Simulation summary

| compound | symmetry | theory | me* [mₑ] |
|---|---|---|---|
| Ag1 Cd1 Li1 S4 Si1 | I-4 | r²SCAN | 0.28 |
| Cs1 H6 Ir1 Sr1 | F-43m | HSE06 | 0.90 |
| Cl1 H2 S2 Y1 | P2_1/m | BEEF-vdW | 0.94 |
| Ti2Hf5C7 | R3m | PBEsol | 0.41 |